tetragonal Ag2CdSiTe4 [I-42m, tetragonal] / the study of doping limits (r2SCAN+rVV10, against HSE06's band edges) / n-type doping limit below the conduction band minimum 0.66 eV / lowest Fermi level attainable by p-type doping, referenced to the VBM 0.08 eV / lower of the n-type and p-type doping limits 0.08 eV
Ag2GaBS4 [I-4] / the study of doping limits (r2SCAN, against HSE06's band edges) / n-type doping limit below the conduction band minimum 1.44 eV / lowest Fermi level attainable by p-type doping, referenced to the VBM -0.11 eV / higher of the two doping limits, each measured into the gap from its band edge 1.44 eV
wurtzite-stannite Cu2CdGeS4 [Pmn21] / the study of doping limits (r2SCAN, against HSE06's band edges) / n-type doping limit below the conduction band minimum 0.61 eV / lowest Fermi level attainable by p-type doping, referenced to the VBM 0.17 eV / lower of the n-type and p-type doping limits 0.17 eV
Y2MgSe4 spinel / the study of doping limits (r2SCAN, against HSE06's band edges) / n-type doping limit below the conduction band minimum -0.74 eV / lowest Fermi level attainable by p-type doping, referenced to the VBM 0.36 eV
monoclinic B4C (boron carbide) [Cm, monoclinic] / the study of doping limits (r2SCAN, against HSE06's band edges) / n-type doping limit below the conduction band minimum 2.33 eV / lowest Fermi level attainable by p-type doping, referenced to the VBM -0.58 eV / higher of the two doping limits, each measured into the gap from its band edge 2.33 eV
Sm4PdO7 [P-1] / the study of doping limits (r2SCAN, against HSE06's band edges) / n-type doping limit below the conduction band minimum 0.617 eV / lowest Fermi level attainable by p-type doping, referenced to the VBM 0.77 eV
tetragonal CdZnGa4S8 [P-4, tetragonal] / the study of doping limits (r2SCAN+rVV10, against HSE06's band edges) / n-type doping limit below the conduction band minimum 0.64 eV / lowest Fermi level attainable by p-type doping, referenced to the VBM 1.27 eV
trigonal ZnHfN2 [P3m1, trigonal] / the study of doping limits (r2SCAN+rVV10, against HSE06's band edges) / n-type doping limit below the conduction band minimum 1.13 eV / lowest Fermi level attainable by p-type doping, referenced to the VBM 1.13 eV
monoclinic Sr3Ga2P4 [C2/c, monoclinic] / the study of doping limits (r2SCAN, against HSE06's band edges) / n-type doping limit below the conduction band minimum 0.06 eV / lowest Fermi level attainable by p-type doping, referenced to the VBM -0.24 eV / lower of the n-type and p-type doping limits -0.24 eV
monoclinic K2Zn3O4 [C2/c, monoclinic] / the study of doping limits (r2SCAN, against HSE06's band edges) / n-type doping limit below the conduction band minimum -0.37 eV / lowest Fermi level attainable by p-type doping, referenced to the VBM 0.25 eV
tetragonal Hg2GeSiP4 [I-4, tetragonal] / the study of doping limits (r2SCAN, against HSE06's band edges) / n-type doping limit below the conduction band minimum 0.13 eV / lowest Fermi level attainable by p-type doping, referenced to the VBM 0.18 eV / higher of the two doping limits, each measured into the gap from its band edge 0.18 eV
chalcopyrite copper aluminum disulfide [I-42d, tetragonal] / the study of doping limits (r2SCAN+rVV10, against HSE06's band edges) / n-type doping limit below the conduction band minimum 1.47 eV / lowest Fermi level attainable by p-type doping, referenced to the VBM -0.29 eV / lower of the n-type and p-type doping limits -0.29 eV
triclinic ordered GeSe0.875S0.125 [P-1, triclinic] / the study of doping limits (r2SCAN+rVV10, against HSE06's band edges) / n-type doping limit below the conduction band minimum 0.54 eV / lowest Fermi level attainable by p-type doping, referenced to the VBM -0.29 eV
monoclinic Zn3Te2Se [Cc, monoclinic] / the study of doping limits (r2SCAN, against HSE06's band edges) / n-type doping limit below the conduction band minimum 0.175 eV / lowest Fermi level attainable by p-type doping, referenced to the VBM -0.50 eV
orthorhombic barium titanate / the study of doping limits (r2SCAN, against HSE06's band edges) / n-type doping limit below the conduction band minimum -0.67 eV / lowest Fermi level attainable by p-type doping, referenced to the VBM 1.04 eV / lower of the n-type and p-type doping limits -0.67 eV
tetragonal Ag2BeSiO4 [I-4, tetragonal] / the study of doping limits (r2SCAN, against HSE06's band edges) / n-type doping limit below the conduction band minimum 0.63 eV / lowest Fermi level attainable by p-type doping, referenced to the VBM 0.64 eV
rhombohedral Sc2(CN2)3 (scandium carbodiimide) [R-3c, rhombohedral] / the study of doping limits (r2SCAN+rVV10, against HSE06's band edges) / n-type doping limit below the conduction band minimum 0.69 eV / lowest Fermi level attainable by p-type doping, referenced to the VBM 1.82 eV / higher of the two doping limits, each measured into the gap from its band edge 1.82 eV
cubic CsAlO2 (cesium aluminate) [Fd-3m, cubic] / the study of doping limits (r2SCAN, against HSE06's band edges) / n-type doping limit below the conduction band minimum 2.41 eV / lowest Fermi level attainable by p-type doping, referenced to the VBM -0.20 eV
tetragonal AgIn2SbTe2 [I-4m2, tetragonal] / the study of doping limits (r2SCAN+rVV10, against HSE06's band edges) / n-type doping limit below the conduction band minimum -0.189 eV / lowest Fermi level attainable by p-type doping, referenced to the VBM 0.16 eV
orthorhombic Cu3TaTe2S2 [Cmm2, orthorhombic] / the study of doping limits (r2SCAN, against HSE06's band edges) / n-type doping limit below the conduction band minimum 0.53 eV / lowest Fermi level attainable by p-type doping, referenced to the VBM -0.20 eV / higher of the two doping limits, each measured into the gap from its band edge 0.53 eV
monoclinic Ca2WO5 [P21/c, monoclinic] / the study of doping limits (r2SCAN, against HSE06's band edges) / n-type doping limit below the conduction band minimum 0.07 eV / lowest Fermi level attainable by p-type doping, referenced to the VBM 1.66 eV
rhombohedral MgZnTi2O6 [R3, rhombohedral] / the study of doping limits (r2SCAN, against HSE06's band edges) / n-type doping limit below the conduction band minimum 0.75 eV / lowest Fermi level attainable by p-type doping, referenced to the VBM 2.16 eV
kesterite Cu2BeSnSe4 / the study of doping limits (r2SCAN+rVV10, against HSE06's band edges) / n-type doping limit below the conduction band minimum 0.446 eV / lowest Fermi level attainable by p-type doping, referenced to the VBM 0.00 eV
NaPO3NH3 [P63] / the study of doping limits (r2SCAN, against HSE06's band edges) / n-type doping limit below the conduction band minimum 2.41 eV / lowest Fermi level attainable by p-type doping, referenced to the VBM 2.11 eV